{"compound": "Al5W", "space_group": "P6322", "system": "Al on W's site paired with one W vacancy", "method": "GGA-PBEsol", "remark": "not checked against measurements; its lowest form is Al vacancy plus 2 × Al on W's site", "complex binding energy (Al vacancy and 2 × Al on W's site, positive = bound) [eV]": 1.11}
{"compound": "amorphous SiO2 with 4.1 OH/nm²", "system": "reaction EtOH → OEt* + H* (by O-H scission, opening one of the surface's Si-O bonds; EtOH = ethanol), simulation cell cross-section 1.45 nm²", "method": "optB88-vdW//r²SCAN+rVV10", "remark": "r2SCAN+rVV10 missed its lab check on barriers; a lower path may exist; one patch of a glass that a learned potential made; the slab has a lower form", "surface reaction barrier starting from the adsorbed state [eV]": 1.47, "transition-state level, with the zero of energy at the separated reactants [eV]": 0.36}
{"compound": "the aqueous conversion of [Ru(OH)5(H2O)]⁻ (octahedral, triplet) to [Ru(OH)5]⁻ (trigonal bipyramidal, singlet)", "system": "balanced by liquid water", "method": "ωB97M-V/SMD//B3LYP-D4 with no outer waters", "remark": "not checked against measurements", "ΔG° at 25 °C [kJ/mol]": 14.1}
{"compound": "AlMe3 adsorbed on Si(100)-(2×1), with one OH and one H on each dimer, and every OH on the same side of the row", "system": "molecular adsorbate, areal density 0.85 nm⁻²", "method": "RPA@PBEsol//r²SCAN+rVV10", "remark": "not checked against measurements; counts from the monomer, though the vapour can be largely dimers; at best metastable, as a reacted form is lower in r2SCAN+rVV10", "adsorbate binding energy E_b (more negative = stronger binding) [eV]": -1.09}
{"compound": "free-standing (101) slab of tetragonal (P42/nmc) ZrO2 with 5 cation layers", "system": "indices referred to a 3.6 × 3.6 × 5.2 Å cell, in-plane lattice parameters optimized, as-cut areas used, clean surfaces", "method": "r²SCAN+rVV10", "remark": "not checked against measurements; the k-mesh can miss a band edge", "χ (bulk CBM, two-surface average) [eV]": 3.14}
{"compound": "dissociation of adsorbed Al(CH3)3Cl into adsorbed Al(CH3)2Cl and CH3 on the Al-terminated Al3Ta(110) surface", "method": "harmonic transition-state theory on r²SCAN+rVV10//rev-vdW-DF2", "remark": "the same calculation in rev-vdW-DF2 missed its lab check on barriers; an earlier saddle may be higher", "log₁₀ of the forward rate constant k_f (s⁻¹) at 200 °C": 8.7, "log₁₀ of the forward rate constant k_f (s⁻¹) at 300 °C": 9.4, "log₁₀ of the forward rate constant k_f (s⁻¹) at 400 °C": 10.0, "log10 of the reverse rate coefficient in s⁻¹ per surface site at 300 °C, for unit coverages of the reacting species": 3.4}
{"compound": "Sn-O bond breaking (Sn-oxo resist model cluster: Sn(CH3)(OH)2-OSn(OH)2CH3, reagent: H2SO4, solvent: water)", "system": "1 M pre-complexed etchant, +3 explicit H2O, new metal-ligand bond forms first", "method": "LC-ωPBE-D3(BJ)/SMD//B3LYP-D4", "remark": "this method missed its lab check; the metal has fewer neighbors than in many solids, so may react far more easily than its film; the metal may hold too few waters; ωB97M-V's barriers on metals are below measured ones; forms with a further bridge, which can be much lower, were left out", "largest free energy barrier at 25 °C measured from the reactants or any preceding minimum [kJ/mol]": 27.8, "log₁₀(k_TST/s⁻¹) per bond (25 °C, [preassociated etchant] = 1 M)": 7.9}
{"compound": "HCN* dissociation to CN* + H* at the (211) surface of rhodium", "method": "harmonic transition-state theory on optB88-vdW//rev-vdW-DF2", "remark": "the same calculation in rev-vdW-DF2 missed its lab check on barriers", "log₁₀ of the forward rate constant k_f (s⁻¹) at 200 °C": 10.3, "log₁₀ of the forward rate constant k_f (s⁻¹) at 300 °C": 10.8, "log₁₀ of the forward rate constant k_f (s⁻¹) at 400 °C": 11.3, "log10 of the reverse rate coefficient in s⁻¹ per surface site at 300 °C, for unit coverages of the reacting species": 6.5, "base-10 logarithm of the reactive sticking coefficient at 300 °C": 0.0}
{"compound": "hydroxylated α-Al2O3(0001) (15.3 nm⁻² bridging OH) with 2.9 nm⁻² adsorbed HCl", "system": "1.37 nm^2 surface supercell", "method": "r²SCAN+rVV10", "remark": "from a provisional projection", "⟨ICOHP⟩ of Cl–H bonds, added Cl bound to 1 H [eV]": -4.77, "⟨ICOBI⟩(Cl–H), added Cl, CN_H = 1": 0.52}
{"compound": "substrate-free Hf0.5Zr0.5O2 film with a thickness of 8 cation layers, cut parallel to the (101) plane of the polar Pca21 crystal", "system": "polar axis along c, alternating Hf and Zr planes, 4 H2O adsorbed per 37 Å² surface cell on each side", "method": "r²SCAN+rVV10", "remark": "not checked against measurements; it may have no barrier to the lower form; only metastable", "average M–O_3c bond length on the positive polar face [Å]": 2.09, "average Bader charge of 3-fold coordinated O on the positive polar surface [e]": -1.32, "average cation–OH bond length for 1-fold coordinated OH on the positive polar surface [Å]": 2.09, "mean Bader charge of OH ligands bound to 1 cation on the face at the positive end of the polarization [e]": -0.69, "mean length of the bonds from OH to its 2 coordinating metal ions at the positive polar termination [Å]": 2.16, "mean Bader charge of μ_2-OH on the face at the positive end of the polarization [e]": -0.69}
{"compound": "SiClI* decomposition to SiI* + Cl* on the Si termination of C49-TiSi2(021) in the a < c < b cell setting", "method": "harmonic transition-state theory on optB88-vdW//rev-vdW-DF2", "remark": "the same calculation in rev-vdW-DF2 missed its lab check on barriers; the saddle has no imaginary mode on a rigid slab; the surface itself rearranges", "log₁₀ of the forward rate constant k_f (s⁻¹) at 200 °C": 10.2, "log₁₀ of the forward rate constant k_f (s⁻¹) at 300 °C": 10.6, "log₁₀ of the forward rate constant k_f (s⁻¹) at 400 °C": 10.8, "log10 of the reverse rate coefficient in s⁻¹ per surface site at 300 °C, for unit coverages of the reacting species": 5.2}
{"compound": "TaNiB", "space_group": "Cmcm", "system": "r2SCAN cell and atomic positions, with b > a > c", "method": "r²SCAN with spin–orbit coupling", "v_F (Fermi-surface average) [×10⁵ m/s]": 4.22}
{"compound": "rhombohedral InGaZnO4 (R3m) with Si substituting for 25% of the In (3.1×10²¹ dopants per cm³)", "system": "ordered uncharged dopants in a crystal with separate gallium and zinc layers, r2SCAN-optimized lattice of the undoped material, spin-orbit effects ignored", "method": "TASK on r²SCAN geometries", "remark": "not checked against measurements", "Fermi velocity relative to that of the undoped band, corrected for supercell zone folding": 0.91, "Bloch character of the unfolded band at the Fermi energy [%]": 85, "silicon admixture in the band at the Fermi energy [%]": 1.8, "fraction of the band on the replaced host atom prior to doping, at the Fermi surface [%]": 5.8}
{"compound": "gas-phase reaction Hf(NMe2)3(dmp) → Hf(NMe2)3 + dmp", "system": "dmp: 3-dimethylaminopropyl", "method": "PBE0-D3(BJ)", "Hf-C bond length to the leaving ligand in the reactant [Å]": 2.265, "Hf-N bond length to the leaving ligand in the reactant [Å]": 2.565, "Wiberg-Mayer bond order to the leaving group (total)": 1.00, "Bader charge of the leaving ligand in the reactant [e]": -0.57, "unrelaxed electronic dissociation energy [kJ/mol]": 444}
{"compound": "gaseous IrO3⁻", "system": "triplet, anion of: iridium trioxide", "method": "ωB97X-D3(BJ)", "Ir partial atomic charge (Hirshfeld) [e]": 0.28, "Hirshfeld charge q(O) per atom [e]": -0.43, "Ir Hirshfeld spin population": 0.98, "unpaired spin population on each oxygen from Hirshfeld analysis": 0.34}
{"compound": "a free-standing (011) film of 8 cation layers cut from polar orthorhombic (Pca21) HfO2", "system": "polar axis c, with 1 × (O replaced by N on the positive face and O replaced by F on the negative face) per 37 Å² cell", "method": "r²SCAN on r²SCAN+rVV10 geometries", "remark": "not checked against measurements; rough, as the bare film leaves this phase", "energy change from the bare film (per pair of charges put on the faces, taking up HF and NH3 and giving off H2O, negative if favorable) [eV]": 1.731}
{"compound": "GaAs (F-43m) with Be on 6.25% of the Ga sites (1.4×10²¹ cm⁻³)", "system": "periodic array of neutral dopants, at the undoped r2SCAN lattice, no spin-orbit coupling", "method": "LAK on r²SCAN geometries", "remark": "not checked against measurements", "number of free holes contributed by each dopant atom": 1}
{"compound": "extra Cu atom in porous OSG (SiCOH) with CH3:Si = 2:3", "system": "total charge 0, sample mean over the set of cells", "method": "PBEsol on r²SCAN geometries", "remark": "not checked against measurements; the glass is a bond-switching model", "E_m for migration 10 Å away from the lowest-energy site [eV]": 0.23}
{"compound": "near-interfacial V_O defect (neighbor substitution: 2 Hf → 2 La) in the all-amorphous HfO2/InGa3Zn2O8 heterostructure", "system": "0.2 Å deep in a-HfO2, measured from interface 1", "method": "HISS", "remark": "one site in one model; includes a wider rearrangement of the stack; a lower structure may be missing; a hybrid's energy for a metal is a doubtful reference; not checked against measurements", "passivation reaction energy (negative if exothermic) exchanging atoms with double hcp La and hcp Hf (Fermi level at mid-gap of amorphous InGa3Zn2O8) [eV]": 4.16}
{"compound": "amorphous InGaZnO4 of low density (4.75 g/cm³)", "system": "In atom (bonded to 5 O; 2.76 Å from the defect) at interstitial H (charge +1; as a hydroxyl; nearest metals In at 2.6 Å, In at 2.6 Å, Zn at 2.8 Å, In at 2.8 Å and Zn at 3.0 Å)", "method": "r²SCAN", "remark": "not checked against measurements; a learned potential made the glass; without the cell's charged background, about 0.2 eV higher per unit of positive charge; with the core hole its sign may differ", "ΔE_B(In 1s, initial state) with respect to the pristine-film In average [eV]": -0.16, "initial-state In 1s core-level binding energy shift relative to the same atom in the defect-free structure [eV]": 0.13}
{"compound": "reaction Ru(EtCp)(dmpd)* → Ru(cyclo[C(CHCH3)CHCHCHCH])(dmpd)* + H* on Ru(0001) precovered with 1.3 dmpd per nm²", "system": "1.59 nm² cell, dmpd: 2,4-dimethylpentadienyl", "method": "rev-vdW-DF2", "remark": "this method missed its lab check on clean surfaces' barriers", "activation energy from the adsorbed reactant [eV]": 0.53}
{"compound": "interstitial boron at the (112)/[1-10] symmetric tilt boundary in θ-phase CuAl2", "system": "Γ = 1/0.83 atoms/nm²", "method": "r²SCAN", "remark": "not checked against measurements", "segregation energy of the most favorable segregation site, with respect to an interstitial site in bulk CuAl2 (negative for binding) [eV]": -0.01}
{"compound": "ordered Ga0.125Al0.875N", "space_group": "Cm", "system": "interstitial silicon, alloy with an ordered atomic arrangement", "method": "DD-RSH-CAM", "remark": "a lower state may be missing; this method missed its lab check", "maximum stable charge state [e]": 4, "lower end of the stable charge-state range [e]": -2}
{"compound": "layered hexagonal Al0.67Sc0.33N alloyed with La (4.17% of the cation sublattice), flat layers imposed", "system": "0 GPa, Al30Sc16La2N48 quasirandom supercell, single configuration", "method": "r²SCAN+rVV10", "average volume per cation [Å³]": 22.75, "lattice parameter ratio c/a": 1.263}